Computed values

ScCdCuTl2Te4 (Cm) was studied in AMSET without the carriers' screening of phonons (r²SCAN's bands fitted to HSE06's, with spin-orbit coupling), where its hole mobility at 600 K (AMSET) equals 11 cm²/(V s), its maximum p-type power factor at 600 K from AMSET equals 7.7 μW/(cm K²), its AMSET thermopower at 600 K for 10¹⁹ cm⁻³ hole doping equals 392 uV/K, its dimensionless figure of merit at 600 K, optimized over hole concentration, for an assumed phonon thermal conductivity equals 0.36, its AMSET hole mobility along the second-best axis at 600 K equals 13 cm²/(V s) and its polar optical phonon scattering rate of holes in the pure crystal at 600 K equals 238.4 per ps.
Within AMSET, without screening, in r²SCAN with spin-orbit coupling, Hg2As3P (P21) (temperature: 600, carriers: holes, doping: 19) is found to have a hole mobility at 600 K (AMSET) of 28 cm²/(V s) and an AMSET thermopower at 600 K for 10¹⁹ cm⁻³ hole doping of 446 uV/K.
HgIn4P4S (R3m) was studied in AMSET without the carriers' screening of phonons (r²SCAN's bands fitted to HSE06's, with spin-orbit coupling), where its hole mobility at 600 K (AMSET) equals 16 cm²/(V s), its maximum p-type power factor at 600 K from AMSET equals 14.2 μW/(cm K²), its AMSET thermopower at 600 K for 10¹⁹ cm⁻³ hole doping equals 395 uV/K, its dimensionless figure of merit at 600 K, optimized over hole concentration, for an assumed phonon thermal conductivity equals 0.46, its AMSET hole mobility along the second-best axis at 600 K equals 22 cm²/(V s) and its polar optical phonon scattering rate of holes in the pure crystal at 600 K equals 137.1 per ps.
Within AMSET without the carriers' screening of phonons (r²SCAN's bands fitted to HSE06's, with spin-orbit coupling), Hg3ZnS4 (Pmn21) is found to have a hole mobility at 600 K (AMSET) of 6 cm²/(V s), a maximum p-type power factor at 600 K from AMSET of 10.4 μW/(cm K²), an AMSET thermopower at 600 K for 10¹⁹ cm⁻³ hole doping of 459 uV/K, a dimensionless figure of merit at 600 K, optimized over hole concentration, for an assumed phonon thermal conductivity of 0.42, an AMSET hole mobility along the second-best axis at 600 K of 6 cm²/(V s) and a polar optical phonon scattering rate of holes in the pure crystal at 600 K of 260.3 per ps.
Within AMSET without the carriers' screening of phonons (r²SCAN's bands fitted to HSE06's, with spin-orbit coupling), WLuB4 (Pbam) (temperature: 600, bands: hse06, carriers: holes, doping: 19) is found to have a hole mobility at 600 K (AMSET) of 169 cm²/(V s), an AMSET hole mobility along the second-best axis at 600 K of 71 cm²/(V s), a polar optical phonon (POP) fraction of intrinsic hole scattering at 600 K of 91 %, a polar optical phonon scattering rate of holes in the pure crystal at 600 K of 19.9 per ps, an AMSET carrier mobility at a p-type doping level of 10¹⁹ cm⁻³ and T = 600 K of 140 cm²/(V s) and an electrical conductivity σ computed with AMSET for 10¹⁹ cm⁻³ hole doping at 600 K of 234 S/cm.
Within AMSET without the carriers' screening of phonons (r²SCAN's bands fitted to HSE06's, with spin-orbit coupling), In3TlS3 (Pnnm) (temperature: 600, bands: hse06, carriers: holes, doping: 19) is found to have a hole mobility at 600 K (AMSET) of 5 cm²/(V s), an AMSET hole mobility along the second-best axis at 600 K of 6 cm²/(V s), a polar optical phonon (POP) fraction of intrinsic hole scattering at 600 K of 97 %, a polar optical phonon scattering rate of holes in the pure crystal at 600 K of 300.7 per ps, an AMSET carrier mobility at a p-type doping level of 10¹⁹ cm⁻³ and T = 600 K of 4 cm²/(V s) and an electrical conductivity σ computed with AMSET for 10¹⁹ cm⁻³ hole doping at 600 K of 7 S/cm.
Within AMSET without the carriers' screening of phonons (r²SCAN's bands fitted to HSE06's, with spin-orbit coupling), Ru2GeSi (P21) (temperature: 600, bands: hse06, carriers: holes, doping: 19) is found to have a hole mobility at 600 K (AMSET) of 37 cm²/(V s), an AMSET hole mobility along the second-best axis at 600 K of 35 cm²/(V s), a polar optical phonon (POP) fraction of intrinsic hole scattering at 600 K of 92 %, a polar optical phonon scattering rate of holes in the pure crystal at 600 K of 30.2 per ps, an AMSET carrier mobility at a p-type doping level of 10¹⁹ cm⁻³ and T = 600 K of 34 cm²/(V s) and an electrical conductivity σ computed with AMSET for 10¹⁹ cm⁻³ hole doping at 600 K of 67 S/cm.
AlZn2AgTe4 (I-42m) was studied in AMSET without the carriers' screening of phonons (r²SCAN's bands fitted to HSE06's, with spin-orbit coupling), where its hole mobility at 600 K (AMSET) equals 35 cm²/(V s), its maximum p-type power factor at 600 K from AMSET equals 14.9 μW/(cm K²), its AMSET thermopower at 600 K for 10¹⁹ cm⁻³ hole doping equals 372 uV/K, its dimensionless figure of merit at 600 K, optimized over hole concentration, for an assumed phonon thermal conductivity equals 0.59, its AMSET hole mobility along the second-best axis at 600 K equals 34 cm²/(V s) and its polar optical phonon scattering rate of holes in the pure crystal at 600 K equals 82.5 per ps.
I-copper tungsten selenide (temperature: 600, bands: hse06, carriers: holes, doping: 19) was studied in AMSET without the carriers' screening of phonons (r²SCAN's bands fitted to HSE06's, with spin-orbit coupling), where its hole mobility at 600 K (AMSET) equals 61 cm²/(V s), its AMSET hole mobility along the second-best axis at 600 K equals 88 cm²/(V s), its polar optical phonon (POP) fraction of intrinsic hole scattering at 600 K equals 88 %, its polar optical phonon scattering rate of holes in the pure crystal at 600 K equals 26.6 per ps, its AMSET carrier mobility at a p-type doping level of 10¹⁹ cm⁻³ and T = 600 K equals 30 cm²/(V s) and its electrical conductivity σ computed with AMSET for 10¹⁹ cm⁻³ hole doping at 600 K equals 48 S/cm.
Within AMSET without the carriers' screening of phonons (r²SCAN's bands fitted to HSE06's, with spin-orbit coupling), stannite ZnCu2SiTe4 (temperature: 600, bands: hse06, carriers: holes, doping: 19) is found to have a hole mobility at 600 K (AMSET) of 116 cm²/(V s), an AMSET hole mobility along the second-best axis at 600 K of 112 cm²/(V s), a polar optical phonon (POP) fraction of intrinsic hole scattering at 600 K of 90 %, a polar optical phonon scattering rate of holes in the pure crystal at 600 K of 30.3 per ps, an AMSET carrier mobility at a p-type doping level of 10¹⁹ cm⁻³ and T = 600 K of 83 cm²/(V s) and an electrical conductivity σ computed with AMSET for 10¹⁹ cm⁻³ hole doping at 600 K of 133 S/cm.
RuP4 (P41212) (temperature: 600, bands: hse06, carriers: holes, doping: 19) was studied in AMSET without the carriers' screening of phonons (r²SCAN's bands fitted to HSE06's, with spin-orbit coupling), where its hole mobility at 600 K (AMSET) equals 51 cm²/(V s), its AMSET hole mobility along the second-best axis at 600 K equals 49 cm²/(V s), its polar optical phonon (POP) fraction of intrinsic hole scattering at 600 K equals 91 %, its polar optical phonon scattering rate of holes in the pure crystal at 600 K equals 37.1 per ps, its AMSET carrier mobility at a p-type doping level of 10¹⁹ cm⁻³ and T = 600 K equals 40 cm²/(V s) and its electrical conductivity σ computed with AMSET for 10¹⁹ cm⁻³ hole doping at 600 K equals 64 S/cm.
Within AMSET, without screening, in r²SCAN with spin-orbit coupling, Cu2AgPSe4 (I-42m) (temperature: 600, carriers: holes, doping: 19) is found to have a hole mobility at 600 K (AMSET) of 36 cm²/(V s), an AMSET thermopower at 600 K for 10¹⁹ cm⁻³ hole doping of 457 uV/K and a maximum p-type power factor at 600 K from AMSET of 34.8 μW/(cm K²).